Calculated properties

the gas-phase reaction BCl2(hfac) → BCl2 + hfac, hfac: hexafluoroacetylacetonato by a collision-limit estimate on ωB97M-V//PBE0-D3(BJ) (remark: not checked against measurements) => log10 of an upper bound on the high-pressure rate constant in s⁻¹ (200 °C) -38.5, log10 of an upper bound on the high-pressure rate constant in s⁻¹ (300 °C) -28.0, log10 of an upper bound on the high-pressure rate constant in s⁻¹ (400 °C) -20.7
scandium trialuminide in Pm-3m, free-standing 0.78 nm diameter [111] nanowire, 20 atoms per unit cell, composition Al15Sc5, T = 300 K, transport along the wire axis by PBEsol on rescaled r²SCAN geometries (remark: not checked against measurements; run without spin, though it may be magnetic) => ballistic conductance (Fermi level shifted by -0.2 eV) 2.39 G₀, ballistic conductance (Fermi level shifted by -0.1 eV) 1.53 G₀, ballistic conductance (Fermi level shifted by +0.1 eV) 1.84 G₀, ballistic conductance (Fermi level shifted by +0.2 eV) 1.36 G₀
the gas-phase dissociative ionization e⁻ + Mo(CO)5(PMe3) → Mo(CO)5⁺ + PMe3 + 2 e⁻ by PBE0-D3(BJ)//ωB97X-D3(BJ) (remark: not checked against measurements) => thermochemical threshold energy at 0 K 10.37 eV
Mn on the Al site at the (101)[010] symmetric tilt grain boundary in θ-CuAl2, solute at its minimum-energy site, area per solute 0.92 nm² by r2SCAN meta-GGA (remark: a lower structure of the clean boundary exists) => shortest Mn-Cu distance from the solute 2.67 Å, shortest Mn-Al distance from the solute 2.84 Å, Hirshfeld magnetic moment of the Mn solute 3.90 μB, Voronoi volume of the Mn solute 16.4 Å³
the aqueous cleavage of the Si-O bond of Si(CH2SiH3)(OH)2-OSiH3 (a cluster model of a low-k film or a silane's monolayer) by HF with H3O⁺, 3 further explicit waters, etchant at 1 mol/L, its parts already together, associative path by ωB97M-V/SMD//B3LYP-D4 (remark: this method missed its lab check) => Gibbs energy barrier at 25 °C (largest rise from the reactants or any minimum reached first) 68.6 kJ/mol, log10 of the Eyring rate per bond in s⁻¹ (25 °C, 1 mol/L of preassociated etchant) 0.8
gas-phase reaction Ru(acac)3 → Ru(acac)2(CH3) + CH3C(O)CHCO, acac: acetylacetonate by r²SCAN-D4//PBE0-D3(BJ) (remark: not checked against measurements) => reaction enthalpy at 298 K 240.8 kJ/mol
gas-phase dissociative ionization e⁻ + MoCl4(OMe) → MoCl4 + OCH3⁺ (rearranged) + 2 e⁻ by r²SCAN-D4//ωB97X-D3(BJ) (remark: not checked against measurements) => thermochemical threshold energy at 0 K 9.71 eV
HCl + Ge(OH)2(SiH3)2 → GeCl(OH)2(SiH3) + SiH4 (in water), 1 M undissociated species in pure water, implicit solvent only by r²SCAN-D4/SMD//B3LYP-D4 (remark: checked against only a few measurements) => Gibbs energy of reaction at 25 °C -78.2 kJ/mol
a-HfO2 (6.7 OH/nm²), inhibitor layer of imidazole (bound by imidazole + OH* → C3H3N2* + H2O), in-plane cell area 1.19 nm² by optB88-vdW//r²SCAN+rVV10 (remark: r2SCAN+rVV10 missed its lab check on layers' densities and losses; one patch of a glass that a learned potential made; the full layer is unfavourable at 200 °C and 100 Pa) => reaction energy per added molecule (from 2.5 to 3.3 per nm²) 0.42 eV, reaction energy per added molecule (from 3.3 to 4.2 per nm²) 0.70 eV
supported cluster of 5 silver atoms on bare β-Mo2N(001), most stable of the structures adsorbed flat by DFT (PBEsol) => shortest Ag-Ag distance within the cluster 2.83 Å, shortest distance to a surface N atom 2.40 Å, net Bader charge on the cluster -1.15 e, net Hirshfeld spin moment on the cluster 0.0 μB, adhesion energy against the free cluster frozen in this shape (positive if bound) 10.09 eV
model 3 of the SiO2/Si(001) interface, added O atom (bonded to 1 H at 0.97 Å and 1 Si at 1.64 Å with an angle of 119°; 0.1 Å into the amorphous SiO2 from the interface) at a Si dangling bond (backed by three Si, a centre of the Pb family) with added OH (charge 0; 0.3 Å into the Si from the interface) in a stack by PBEsol ΔSCF on HSE06 geometries (remark: atoms' shifts narrowly missed their lab check; one small model of the interface; includes a wider rearrangement of the stack; atoms move off their sites) => core-level O 1s binding-energy shift (relative to the mean line inside the amorphous SiO2 without the defect) -1.42 eV, initial-state part of the O 1s shift (relative to the mean line inside the amorphous SiO2 without the defect) -0.44 eV, final-state (screening) part of the O 1s shift (relative to the mean line inside the amorphous SiO2 without the defect) -0.98 eV
Ruddlesden-Popper-type Ba4Hf3O10, fully relaxed, space group I4/mmm by r²SCAN+rVV10 (remark: not checked against measurements) => mean bond length of Ba 2.900 Å, shortest bond of Ba 2.639 Å, effective coordination number of Ba 10.3, largest displacement of Ba from its ideal site 0.06 Å, mean bond length of Hf 2.083 Å, shortest bond of Hf 2.075 Å